Calculated properties

Formula  Symmetry  System  Functional  Remark  Result
orthorhombic Hf0.5Zr0.5O2(100) on amorphous Al2O3  -  Al atom (bonded to 6 O at 1.86 to 2.06 Å; bonded to the added O; 2.4 Å into the amorphous Al2O3 from the interface) at interstitial O (charge -2; 3.4 Å into the amorphous Al2O3 from the interface) in a stack  HSE06 ΔSCF  atoms' shifts narrowly missed their lab check; one small model of the interface; the alloy is an ordered stand-in; includes a wider rearrangement of the stack; a lower structure may be missing; the frozen core made Al's shifts 12% off in test molecules  Al 2p chemical shift from the average binding energy in the bulk-like region of the amorphous Al<sub>2</sub>O<sub>3</sub> in the absence of the defect -0.18 eV
titanium monosilicide  Pnma, no. 62  Os diffusing by the vacancy mechanism, on Ti's site, paired with a vacancy of Ti, axes b < c < a  RPBE on r²SCAN geometries  the same calculation in r2SCAN missed its lab check  diffusion activation energy at constant vacancy concentration 2.59 eV
alpha-Al2O3  R-3c  Y on Al's site next to Zr on Al's site, charge 0, spin 1/2, about C3 symmetry, nucleus: O with 3 Al at 1.83 to 1.98 Å and 1 Zr at 2.05 Å, 2.05 Å from the atom with the most spin, mean of 3 alike  r²SCAN on HSE06 geometries  in a test radical the isotropic part was over 25% off the all-electron value  Fermi contact hyperfine coupling a<sub>iso</sub> of ¹⁷O -2.37 MHz; anisotropic ¹⁷O hyperfine coupling constant b (A∥ = a + 2b) -2.64 MHz
Pd  Fm-3m  interstitial Ar, Ar takes a site of Pd and pushes that atom out, under 1 bar of Ar, if no compound forms  RPBE on rescaled r²SCAN geometries  not checked against measurements; run without spin, though r2SCAN would give the crystal moments; the small cell strains the interstitial, raising its energy  log10 of the argon solubility (atoms per host atom) at 100 °C -116.4; log10 of the argon solubility (atoms per host atom) at 400 °C -66.8; log10 of the argon solubility (atoms per host atom) at 800 °C -43.8
dissociative electron ionisation of isolated Ru(PF<sub>3</sub>)<sub>5</sub> (products: Ru(PF<sub>3</sub>)<sub>4</sub>, PF<sub>3</sub>⁺, 2 e⁻)  -  -  r²SCAN-D4//ωB97X-D3(BJ)  not checked against measurements  thermodynamic energy threshold E<sub>thr</sub> at 0 K 12.93 eV
In-Ga-Zn oxide (amorphous, 1:4:1 metal atomic ratio)  -  In atom (bonded to 6 O; to 5 O without the defect; 2.74 Å from the defect) at interstitial H (charge -1; as a hydroxyl; nearest metals Ga at 2.5 Å, Ga at 2.7 Å, In at 2.7 Å, In at 2.7 Å and Zn at 2.8 Å)  r2SCAN meta-GGA  not checked against measurements; a learned potential made the glass; metals trap two of the electrons, and in HSE06 such forms are almost never as stable as charge +1; includes a lasting rearrangement of the glass; without the cell's charged background, about 0.2 eV higher per unit of positive charge; with the core hole its sign may differ  In 1s binding energy shift in the initial-state approximation, relative to the In mean in the pristine film 0.22 eV; change in the atom's initial-state In 1s binding energy on introducing the defect 0.01 eV
a-InZnO (In:Zn = 2:1)  -  O atom (bonded to 1 In and 3 Zn; 3.53 Å from the defect) at interstitial H (charge +1; as a hydroxyl; nearest metals Zn at 2.4 Å, Zn at 2.5 Å, In at 2.6 Å, Zn at 2.6 Å and Zn at 3.0 Å)  LAK on r²SCAN geometries  such values missed their lab check; a learned potential made the glass  electric quadrupole coupling constant C_Q of the O-17 nucleus 1.74 MHz
InGaZnO<sub>4</sub> (amorphous, initially bare) after HF adsorption to a surface coverage of 3.4 per square nanometer  -  1.16 nm² cell  HSE06//r²SCAN+rVV10  a rebuilt layer, which a real surface needn't reach; one patch of a glass that a learned potential made  vacuum-referenced VBM of the slab's upper half -8.37 eV; CBM of the slab's upper half vs. vacuum -4.87 eV
ordered Hf<sub>0.5</sub>Zr<sub>0.5</sub>O<sub>2</sub>  Pc, no. 7  nearest-neighbor N<sub>O</sub>–W<sub>Hf</sub> pair, polar orthorhombic phase, Hf and Zr in alternate (001) planes, charge -1, spin 1, on the O site with 2 Hf and 2 Zr at a mean 2.19 Å, about C1 symmetry, nucleus: W with 1 N at 2.05 Å and 6 O at 2.06 to 2.30 Å, part of the defect and with the most spin  DD-PBE0 on HSE06 geometries  transition-metal guests' couplings missed their lab check; the orbital term is left out, and may be large; the isotropic part lacks core polarization  axial hyperfine parameter b for ¹⁸³W (with A∥ = a + 2b) 8.70 MHz
Ni(iPr-amd)2* → Ni(CH<sub>3</sub>CH(CH<sub>3</sub>)NC(CH<sub>3</sub>)NC(CH<sub>3</sub>)CH<sub>3</sub>)(iPr-amd)* + H* on the mixed Al/Ni-terminated NiAl(110) surface bearing 4.9 C<sub>2</sub>H<sub>5</sub> per nm²  -  1.64 nm² cell, iPr-amd: N,N'-diisopropylacetamidinate  r²SCAN+rVV10//rev-vdW-DF2  the same calculation in rev-vdW-DF2 missed its lab check on clean surfaces' barriers; the barrier may be too high, as the path starts above the reactants' lowest state  barrier height from the adsorbed reactant to the transition state 1.62 eV; E<sub>TS</sub> relative to the gas-phase reactant 0.62 eV
rutile stannic oxide  P4<sub>2</sub>/mnm, no. 136  Mn<sub>Sn</sub> defect, charge +1, spin 2, about C2v symmetry, nucleus: Sn with 6 O at 2.05 to 2.11 Å, 3.7 Å from the atom with the most spin, mean of 4 alike  r²SCAN on HSE06 geometries  the isotropic part lacks core polarization  a<sub>iso</sub>(¹¹⁹Sn) -9.96 MHz; A<sub>dip</sub>(¹¹⁹Sn) (A∥ = A<sub>iso</sub> + 2A_dip) -0.61 MHz
AlSb  F-43m  Ag on Al's site  DD-RSH-CAM  this charge state isn't settled  closest silver–antimony distance, charge state +1 2.69 Å; Ag off-site displacement, q = +1 0.01 Å